1. Au at the Σ5 (001) twist boundary in face-centred cubic Cu, 0.64 nm² per solute atom: GGA-PBEsol (remark: the same calculation in r2SCAN missed its lab check) segregation energy at the most stable site, relative to a substitutional site in bulk Cu (negative = favorable segregation) -0.53 eV